Simulation summary

Rh [Fm-3m], in uniaxial strain normal to (100), lateral lattice held / r²SCAN (remark: not checked against measurements; run without spin, though a magnetic state lies lower at the highest stress; in r2SCAN an instability sets in before the peak) / ideal strength under uniaxial strain (first maximum of the true stress): 42.4 GPa / engineering strain corresponding to the ideal tensile strength: 24 % / ideal strength normalized by the longitudinal modulus: 0.094
NF2 adsorbed on α-cristobalite SiO2(101) with 4.9 single silanols per nm², coverage 0.61 per nm², intact / r2SCAN+rVV10 (remark: this method missed its lab check; at best metastable, as a reacted form is lower in r2SCAN+rVV10) / adsorption energy E_ads (negative = exothermic): -0.20 eV
RbAgF3 [I4/mcm], r2SCAN structure / HSE06 + Boltzmann transport with a constant relaxation time (remark: the same calculation in r2SCAN missed its lab check on Hall coefficients for a constant mean free path; the mean Hall coefficient's sign depends on the scattering that is assumed) / ordinary low-field Hall coefficient R_H for B ∥ a at 295 K (negative for electrons): -0.560 ×10⁻¹⁰ m³/C / low-field ordinary Hall coeff. (295 K, B ∥ c, n-type negative): 12.8 ×10⁻¹⁰ m³/C / direction-averaged initial slope dρ_H/dB of the ordinary Hall resistivity at 295 K (negative if electron-like): 3.88 ×10⁻¹⁰ m³/C
isolated Os⁰–Au⁰ atom pair, lowest electronic state found, head-on collision, by centre-of-mass energy / scalar-relativistic r2SCAN (remark: not checked against measurements; lacks spin-orbit coupling, which matters here) / distance of closest approach at 1 eV: 1.970 Å / distance of closest approach at 3 eV: 1.887 Å / distance of closest approach at 10 eV: 1.720 Å / distance of closest approach at 30 eV: 1.510 Å / distance of closest approach at 100 eV: 1.249 Å
decomposition of surface-bound CH2CH2I to surface-bound CH2CHI and hydrogen adatom on Ir(111) / harmonic transition-state theory on optB88-vdW//rev-vdW-DF2 (remark: the same calculation in rev-vdW-DF2 missed its lab check on barriers) / log10(k_f/s⁻¹) at 200 °C: 1.5 / log10(k_f/s⁻¹) at 300 °C: 3.6 / log10(k_f/s⁻¹) at 400 °C: 5.1 / log10 of the reverse rate constant in s⁻¹ at 300 °C, per site at unit coverages: 3.7
silicon carbide (SiC) [P63mc], H interstitial at the (6,2) double Shockley stacking fault on the (0001) plane, 4H polytype, Zhdanov numbers counted towards the Si face, charge +1, relative to its lowest site in the bulk on the polar fault's lower-energy side / r2SCAN (VASP) (remark: not checked against measurements; a relaxation didn't converge; uncertain by about 0.01 eV from the potential step across the fault) / site energy at 4.8 Å from the fault center toward the anion face, next to 1 C: 0.003 eV / site energy at 11.8 Å from the fault center toward the anion face, next to 1 C: 0.005 eV / site energy at 13.4 Å from the fault center toward the cation face, next to 1 C: 0.263 eV / site energy at 14.7 Å from the fault center toward the cation face, next to 1 C: 0.290 eV
freestanding WSe2 monolayer with adsorbed HCl, coverage 0.66 per nm², intact / rev-vdW-DF2//r2SCAN+rVV10 (remark: not checked against measurements) / adsorption energy E_ads (negative = exothermic): -0.16 eV
O at the asymmetric 86° grain boundary (8 -9 1 5)/(4 -3 -1 -15) in hcp Ru, lowest arrangement found, 3.86 solute atoms per nm² / PBEsol + Landauer transport (remark: the same calculation in r2SCAN missed its lab check on pure metals' clean boundaries; the solute changed the boundary's structure; a lower structure may exist) / solute-induced increase in specific grain boundary resistance: 0.080 fΩ m² / Sharvin-corrected specific resistance: 0.895 fΩ m² / mean electron reflectivity seen from the (8 -9 1 5) grain: 56.6 % / mean electron reflectivity seen from the (4 -3 -1 -15) grain: 62.2 % / Landauer G/A: 0.6632 ×10¹⁵ S/m²
wurtzite ZnO containing 25 at.% beryllium relative to total cations, (0001) film at +1% biaxial strain, one quasi-random Zn36Be12O48 cell / r²SCAN (remark: the same calculation in r2SCAN+rVV10 missed its lab check) / ε_∞ perpendicular to c: 3.86 / high-frequency dielectric constant parallel to the c axis: 3.92
the aqueous conversion of [Fe(C6H6O7)(H2O)4]⁺ (octahedral, sextet, ligand bound by 1 alcohol O and 1 carboxyl O, protonated at carboxyl O ×2) to [Fe(C6H6O7)(H2O)3]⁺ (octahedral, sextet, ligand bound by 1 alcohol O and 2 carboxyl O, protonated at carboxyl O ×2), balanced by liquid water; ligand, in any protonation state: citrate / ωB97M-V/SMD//B3LYP-D4 with no outer waters (remark: not checked against measurements) / standard free energy change ΔG° at 25 °C: 2.1 kJ/mol
WSi2, (2 1 -1) surface, C11b structure, unreconstructed, vicinal to (110), second lowest-energy edge termination in PBEsol at midway chemical potentials, whose least coordinated atom is Si with 5 neighbours, with 1 more Si atom per period than the crystal and its terraces would have / PBEsol (remark: not checked against measurements) / γ_surf (chemical potentials midway between the pure elements' limits): 2.7 J m⁻²
amorphous In-Ga-Zn-O (In:Ga:Zn = 10:1:1), O atom (bonded to 2 In, 1 Ga and 1 Zn at 1.87 to 2.43 Å), defect-free, quenched sample 4 / r²SCAN (remark: such values missed their lab check; a learned potential made the glass) / ¹⁷O quadrupole coupling constant (C_Q): 2.01 MHz / quadrupolar asymmetry parameter η_Q: 0.63